RuAl3 (Pm-3n) / HSE12s / calculated band gap 0.00 eV
Al3Sc2Au2Zn (P-4m2) / r2SCAN / density of states within about 0.2 eV of the Fermi level 0.352 states/eV per atom
CaMg2P2 (P-3m1), under uniaxial strain of -2.4% in the [0001] direction / r2SCAN / lowest optical phonon at the zone centre (negative if imaginary) 173.2 cm⁻¹ / mean lattice thermal conductivity at 300 K 9.823 W/(m K) / lattice thermal conductivity across the c axis at 300 K 10.02 W/(m K) / lattice thermal conductivity along the c axis at 300 K 9.431 W/(m K) / mean lattice thermal conductivity at 300 K with a single isotope of each element 10.12 W/(m K)
Ta3Pt (Pm-3n) / r2SCAN+rVV10 / energy of formation -0.45 eV per atom
Ga2Al2PSb3 (Cm) / PET-OMat-S (machine-learned potential) / lowest optical phonon at the zone centre (negative if imaginary) 46.65 cm⁻¹
CsMgAuS2 (Cmme) / DD-PBE0 / calculated smallest direct gap 3.592 eV
Ti2HfNbC4 (P4mm) / PET-MAD-S 1.6 (machine-learned potential) / volume 11.1 Å³ per atom
Hg5SSeTe3 (R3m), under uniaxial strain of +1% in the [0001] direction / PBEsol / energy relative to the unstrained cell 0.557 meV/atom / uniaxial stress, positive in tension 0.570 GPa
BaAgO2 (P4/mmm) / LDA / volume 15.7 Å³ per atom
HfTi2N (Cmmm) / LDA / density of states within about 0.2 eV of the Fermi level 0.422 states/eV per atom / mean Fermi velocity 3.827 10⁵ m/s
IrSnTe (P21/c), (001) plane strained biaxially by -4.5% / HISS+SOC / calculated band gap 0.68 eV
Ba2CuO2F (R-3m) / r2SCAN (remark: without LO-TO splitting) / top optical phonon 646 cm⁻¹
NbNi2Al (P63/mmc) / WC / density of states within about 0.2 eV of the Fermi level 0.605 states/eV per atom
WHfTiO6 (P1) / PBEsol / transverse speed of sound in a polycrystal 1.292 km/s / elastic Debye temperature 157.6 K
SrCaSi4 (I-4m2) / PBEsol / resistivity from phonons at 300 K (in the basal plane) 22.76 μΩ cm / resistivity from phonons at 300 K (along c) 43.92 μΩ cm / electron-phonon coupling constant λ 0.378 / electrons' mean free path at 300 K 8.764 nm
F (R-3m), at 1 GPa / HSE06+D3 / lowest optical phonon at the zone centre (negative if imaginary) 34.30 cm⁻¹
GePb2C2Sn (P3m1) / HSE06 / calculated band gap 0.00 eV
CuSi (Immm), under 10 GPa / r2SCAN / density of states within about 0.2 eV of the Fermi level 0.228 states/eV per atom
MgZnSe2 (R-3m) / HSE06 / mean electron mass 0.23 electron masses
KLiMgSe2 (I-4m2) / PBEsol / lowest optical phonon at the zone centre (negative if imaginary) 61.13 cm⁻¹ / mean electronic relative permittivity 4.361 / lattice thermal conductivity along the c axis at 300 K 0.721 W/(m K) / long-wavelength refractive index (mean over directions) 2.088 / birefringence (extraordinary less ordinary index) -0.074
Pb3SrO4 (Cmmm) / PBEsol / shear modulus (Hill average) 43.86 GPa / Young's modulus (Hill average) 114.6 GPa / highest zone-centre vibration of the computed cell 396.3 cm⁻¹ / Poisson's ratio (Hill average) 0.306 / longitudinal speed of sound in a polycrystal 4.106 km/s / transverse speed of sound in a polycrystal 2.171 km/s
K3In2Br5 (I4/mmm) / BLYP / elastic Debye temperature 154.8 K
silver plumbite (C2/c), (010) plane strained biaxially by +2.4% / r2SCAN+rVV10 / calculated band gap 1.50 eV
SrMgAg5 (I-4m2), uniaxial ε_[001] = +1.5%, ε⊥ = 0 / r2SCAN / lowest optical phonon at the zone centre (negative if imaginary) 63.13 cm⁻¹